DFT results

Q: What does rev-vdW-DF2 give for splitting of Al(CH3)F2* into co-products AlF2* and CH3* on the (321) face of molybdenum?
A: The stretched Al-C bond length in the TS geometry (bond breaking) is 2.35 Å, the imaginary frequency of the transition state (magnitude, rigid slab) is 126 cm-1, the net Bader charge of the adsorbate at the transition state is -0.45 e and the ZPE correction to the forward barrier is -0.04 eV.

Task: estimate the r2SCAN + Landauer transport result for fcc rhodium(111) electrodes sandwiching roughly 15 Å of melt-quenched TiN (lowest total energy of 3 small trial structures, bottom layer first, close-packed directions parallel, both leads aligned with one another) (remark: this method missed its lab check on sharp joins of pure metals; a learned potential made the glass; the film is partly ordered; it has moments that may be an artifact).
Answer: area-specific resistance 6.47 fΩ m², mean probability of electron backscattering at the interface 93.5 % and area-normalized Landauer conductance 0.1444 ×10¹⁵ S/m²